Calculated properties

When C on O's site next to interstitial H in β-Ga2O3 (C2/m) (charge +3, on the O site with 3 Ga at 1.84 to 1.94 Å, atom: O with 1 C at 1.46 Å and 2 Ga at 1.93 to 2.14 Å, 1.5 Å from the defect) is calculated with HSE06 ΔSCF on r2SCAN geometries (remark: such values missed their lab check), the O 1s BE shift referenced to the same crystallographic site in the pristine host is 2.49 eV and the O 1s BE shift referenced to the mean over O sites in the pristine host is 2.26 eV. We ran r2SCAN ΔSCF on an O atom (of a hydroxyl; neighbours In at 2.19 Å (which has 5 O), In at 2.30 Å (6 O); H at 0.970 Å; 0.97 Å from the defect) at interstitial H (charge -1; as a hydroxyl; nearest metals In at 2.5 Å, In at 2.7 Å, Ga at 2.9 Å, In at 3.0 Å and Ga at 3.0 Å) in low-density amorphous structure of InGaZnO$_4$ at 5.53 grams per cubic centimetre (remark: a learned potential made the glass; it may ionize in a larger cell; metals trap two of the electrons, and in HSE06 such forms are almost never as stable as charge +1; without the cell's charged background, about 0.2 eV higher per unit of positive charge) and found that its O 1s core-level binding energy shift relative to the O average in the defect-free film is 0.54 eV. We ran HSE06 ΔSCF on an O atom (bonded to 3 Al at 1.81 to 1.97 Å; 3.2 Å into the amorphous Al2O3 from the interface at the N face (000-1) of Al0.25Ga0.75N) in a stack of Al$_2$O$_3$ on (0001)-oriented Al$_{0.25}$Ga$_{0.75}$N (remark: atoms' shifts narrowly missed their lab check; one small model of the interface; the glass has partly ordered) and found that its O 1s XPS peak shift towards higher binding energy from the average position inside the amorphous Al$_2$O$_3$ is -0.41 eV. We ran HSE06 ΔSCF on an O atom (bonded to 1 Al at 1.77 Å and 2 Zn at 1.96 to 1.97 Å; 0.6 Å into the ZnO from the interface) in a stack of amorphous Al2O3 on ZnO(11-20) (remark: atoms' shifts narrowly missed their lab check; one small model of the interface) and found that its core-level shift (CLS) of O 1s from its mean binding energy at interior sites of the ZnO is 0.00 eV. We ran PBEsol ΔSCF on HSE06 geometries on an O atom (bonded to 2 Ga at 1.87 to 1.96 Å and 1 In at 2.24 Å; 2.7 Å from the defect's centre; 2.5 Å into the amorphous InGa3Zn2O8 from the interface) at an O vacancy (charge 0; 2.5 Å into the amorphous InGa3Zn2O8 from the interface) in a stack of bilayer of a-HfO$_2$ on top of a-InGa$_3$Zn$_2$O$_8$ (remark: atoms' shifts narrowly missed their lab check; one small model of the interface) and found that its O 1s chemical shift from the average binding energy in the bulk-like region of the amorphous InGa$_3$Zn$_2$O$_8$ in the absence of the defect is -0.35 eV, its O 1s binding energy shift due to initial-state effects, relative to the line averaged over the interior of the amorphous InGa$_3$Zn$_2$O$_8$ before the defect is introduced is -0.19 eV and its O 1s final-state shift, referenced to the mean peak position in the interior of the pristine amorphous InGa$_3$Zn$_2$O$_8$ is -0.16 eV. When an O atom (in C8H19MoN2O; bonded to H and Mo; accepting an H bond from O) of the adsorbed product of the step O-Mo(NtBu)2(NMe2)* + H2O → O-Mo(NtBu)2(OH)* + HNMe2 (earlier: Mo(NtBu)2(NMe2)2 binds at O-H and loses NMe2 as HNMe2) on hydroxylated α-cristobalite SiO$_2$(101) (single silanols, 4.9 OH/nm²) (surface coverage 0.61 nm⁻²) is calculated with r2SCAN ΔSCF on r2SCAN+rVV10 geometries (remark: not checked against measurements; the product may have lower forms), the O 1s XPS peak shift in binding energy, referenced to O with 2 bonded H neighbours in H$_2$O vapour is -2.17 eV, the O 1s initial-state shift vs. O bound to 2 H in H$_2$O(g) is 0.88 eV and the O 1s BE shift due to final-state effects, referenced to O with 2 bonded H neighbors in H$_2$O vapor is -3.05 eV. When an O atom (bonded to 3 In at 2.06 to 2.13 Å; 3.1 Å from the defect's centre; 2.8 Å into the amorphous In2O3 from the interface) at an O vacancy with added NH (charge 0; 1.0 Å into the amorphous In2O3 from the interface) in a stack of bilayer of a-HfO$_2$ on top of a-In$_2$O$_3$ is calculated with HSE06 ΔSCF (remark: atoms' shifts narrowly missed their lab check; one small model of the interface), the O 1s chemical shift from the average binding energy in the bulk-like region of the amorphous In$_2$O$_3$ in the absence of the defect is 0.06 eV. When an O atom (neighbours In at 2.09 Å (which has 5 O), In at 2.19 Å (6 O), In at 2.28 Å (6 O), In at 2.34 Å (5 O); 2.37 Å from the defect) at an O vacancy (charge +2; the missing O was bonded to 3 In and 1 Zn; nearest metals Zn at 2.1 Å, In at 2.2 Å, In at 2.5 Å, In at 2.7 Å and Zn at 3.4 Å) in amorphous InZnO_x (In/Zn = 1/1) is calculated with LAK ΔSCF on r2SCAN geometries (remark: not checked against measurements; a learned potential made the glass; without the cell's charged background, about 0.2 eV higher per unit of positive charge), the O 1s core-level binding energy shift relative to the O average in the defect-free film is 0.26 eV. We ran RPBE ΔSCF on r2SCAN+rVV10 geometries on an O atom (in C8H10ORu; bonded to C, and to Ru of the surface) of reacted RuCpEt(CO)2 (split into C8H10ORu (on Ru) and CO (on Ru)) on pristine Ru(0001) (surface coverage 0.99 nm⁻²) (remark: not checked against measurements; other products may be lower) and found that its core-level O 1s binding-energy shift (relative to O bonded to C in gaseous RuCpEt(CO)2, after adding the adsorbate-free surface's work function) is -2.41 eV. We ran LAK ΔSCF on r2SCAN geometries on an O atom (neighbours Ga at 1.88 Å (which has 4 O), Zn at 1.98 Å (4 O), Zn at 2.10 Å (4 O), In at 2.25 Å (5 O)) in amorphous In-Ga-Zn oxide (In:Ga:Zn = 1:3:6) (defect-free, quenched sample 2) (remark: not checked against measurements; a learned potential made the glass) and found that its O 1s core-level binding energy shift relative to the O average in the defect-free film is 0.46 eV. We ran HSE06 ΔSCF on an O atom (bonded to 2 Si at 1.62 to 1.73 Å with an angle of 126°; 2.3 Å from the defect's centre; 0.4 Å into the Si from the interface) at interstitial H (charge -1; 2.5 Å into the Si from the interface) in a stack of SiO$_2$-covered Si(001) (model #2) (remark: atoms' shifts narrowly missed their lab check; one small model of the interface; includes this model's interface dipole) and found that its O 1s chemical shift from the average binding energy in the bulk-like region of the amorphous SiO$_2$ in the absence of the defect is -2.41 eV. When an O atom (neighbours Ga at 1.84 Å (which has 4 O), Ga at 1.86 Å (5 O), In at 2.40 Å (6 O); 2.36 Å from the defect) at interstitial H (charge -1; as H on metal; nearest metals Ga at 1.5 Å, Ga at 2.2 Å, Ga at 2.8 Å, Ga at 3.1 Å and Ga at 3.7 Å) in amorphous InGaO_x (In/Ga = 1/2) is calculated with HSE06 ΔSCF on r2SCAN geometries (remark: not checked against measurements; a learned potential made the glass; usually not the lowest form at this charge; includes a lasting rearrangement of the glass; without the cell's charged background, about 0.2 eV higher per unit of positive charge), the O 1s core-level binding energy shift relative to the O average in the defect-free film is -0.49 eV.